r2SCAN predicts that As on O's site in bixbyite In2O3 (Ia-3) (net spin 1 μB at charge +4 and 0 μB at charge +3) (remark: it has rearranged away from the named sites; one charge is never the lowest (negative U); such energies were too low in their lab check) has a photon energy of vertical emission on electron capture at charge +4, if radiative of 0.16 eV. HSE06 predicts that substitutional Ge complexed with substitutional Zn (Ge<sub>Si</sub>–Zn<sub>Si</sub>) in diamond cubic Si (net spin 1 μB at charge -1 and 0 μB at charge -2) (remark: such energies were too low in their lab check) has a photon energy of vertical emission on electron capture at charge -1, if radiative of 0.27 eV, an optical ionization energy (vertical) for electron detrapping from charge -2 of 0.60 eV, a vertical PL energy, valence band hole captured by the defect at q = -2 of 0.54 eV and a vertical photoionization energy for hole emission from charge state -1 of 0.87 eV. r2SCAN gives an Y substitutional on Al complexed with an O-site vacancy (Y<sub>Al</sub>–V<sub>O</sub>) in α-Al<sub>2</sub>O<sub>3</sub> (net spin 0 μB at charge +2 and 1 μB at charge +1, in a metastable form at charge +1) (remark: such energies were too low in their lab check) a photon energy of vertical emission on electron capture at charge +2, if radiative of 2.80 eV, an optical ionization energy (vertical) for electron detrapping from charge +1 of 5.65 eV, a vertical PL energy, valence band hole captured by the defect at q = +1 of 1.50 eV and a vertical photoionization energy for hole emission from charge state +2 of 4.35 eV. HSE06 gives a F substitutional on C complexed with a C-site vacancy (F<sub>C</sub>–V<sub>C</sub>) in 4H-SiC (on the hexagonal site of C and the quasi-cubic site of C, net spin 0 μB at charge +1 and 1 μB at charge 0, in a metastable form at charge 0) (remark: it has rearranged away from the named sites; such energies were too low in their lab check) a photon energy of vertical emission on electron capture at charge +1, if radiative of 0.31 eV, an optical ionization energy (vertical) for electron detrapping from charge 0 of 1.27 eV, a vertical PL energy, valence band hole captured by the defect at q = 0 of 1.87 eV and a vertical photoionization energy for hole emission from charge state +1 of 2.83 eV. HISS predicts that Cr on Cd's site in zinc-blende CdTe (F-43m) (net spin 4 μB at charge 0 and 5 μB at charge -1) (remark: such values missed their lab check) has a photon energy of vertical emission on electron capture at charge 0, if radiative of 0.11 eV, an optical ionization energy (vertical) for electron detrapping from charge -1 of 0.46 eV, a vertical PL energy, valence band hole captured by the defect at q = -1 of 1.39 eV and a vertical photoionization energy for hole emission from charge state 0 of 1.73 eV. DD-r2SCAN gives a Ni substitutional on Y (Ni<sub>Y</sub>) in cubic Y<sub>2</sub>O<sub>3</sub> (Ia-3, cubic) (on the Y site with 6 O neighbours at a mean 2.28 Å, net spin 0 μB at charge +1 and 1 μB at charge 0) (remark: such values missed their lab check) a photon energy of vertical emission on electron capture at charge +1, if radiative of 4.29 eV and an optical ionization energy (vertical) for electron detrapping from charge 0 of 6.41 eV. HSE06 predicts that a Sn substitutional on Ga complexed with an In-site vacancy (Sn<sub>Ga</sub>–V<sub>In</sub>) in indium gallium zinc oxide InGaZnO<sub>4</sub> (P2/m, monoclinic) (with its cations ordered, on the In site with 6 O neighbours at a mean 2.19 Å, net spin 2 μB at charge 0 and 1 μB at charge -1) (remark: one charge is never the lowest (negative U); the same atoms are lower as another defect; such energies were too low in their lab check) has a photon energy of vertical emission on electron capture at charge 0, if radiative of 0.81 eV, an optical ionization energy (vertical) for electron detrapping from charge -1 of 2.96 eV, a vertical PL energy, valence band hole captured by the defect at q = -1 of 0.05 eV and a vertical photoionization energy for hole emission from charge state 0 of 2.21 eV. HSE06 gives a Fe substitutional on Zr (Fe<sub>Zr</sub>) in m-ZrO<sub>2</sub> (net spin 5 μB at charge -1 and 4 μB at charge -2) (remark: such energies were too low in their lab check) a photon energy of vertical emission on electron capture at charge -1, if radiative of 0.92 eV and an optical ionization energy (vertical) for electron detrapping from charge -2 of 2.79 eV. r2SCAN gives a Hg substitutional on Ti (Hg<sub>Ti</sub>) in rutile (TiO<sub>2</sub>) (net spin 1 μB at charge -1 and 0 μB at charge -2) (remark: one charge is never the lowest (negative U); depends on the cell's size; such energies were too low in their lab check) a photon energy of vertical emission on electron capture at charge -1, if radiative of 1.16 eV. HSE06 predicts that a Hf-site vacancy complexed with an O-site vacancy (V<sub>Hf</sub>–V<sub>O</sub>) in m-HfO<sub>2</sub> (on the O site with 3 Hf neighbours at a mean 2.08 Å, net spin 0 μB at charge -2 and 1 μB at charge -3, in a metastable form at charge -2) (remark: the host also self-traps holes; such energies were too low in their lab check) has a vertical PL energy, valence band hole captured by the defect at q = -3 of 3.78 eV. HSE06 predicts that antisite Ga on the As sublattice complexed with the H interstitial (Ga<sub>As</sub>–H<sub>i</sub>) in zincblende GaAs (F-43m, cubic) (net spin 1 μB at charge 0 and 0 μB at charge -1) (remark: such energies were too low in their lab check) has a photon energy of vertical emission on electron capture at charge 0, if radiative of 0.62 eV, an optical ionization energy (vertical) for electron detrapping from charge -1 of 1.08 eV, a vertical PL energy, valence band hole captured by the defect at q = -1 of 0.27 eV and a vertical photoionization energy for hole emission from charge state 0 of 0.73 eV. HSE06 gives a C substitutional on Si complexed with an O-site vacancy (C<sub>Si</sub>–V<sub>O</sub>) in quartz (SiO<sub>2</sub>) (P3<sub>2</sub>21, trigonal) (net spin 0 μB at charge +2 and 1 μB at charge +1, in a metastable form at charge +2) (remark: one charge is never the lowest (negative U); such energies were too low in their lab check) a photon energy of vertical emission on electron capture at charge +2, if radiative of 1.93 eV, an optical ionization energy (vertical) for electron detrapping from charge +1 of 7.03 eV, a vertical PL energy, valence band hole captured by the defect at q = +1 of 0.79 eV and a vertical photoionization energy for hole emission from charge state +2 of 5.89 eV.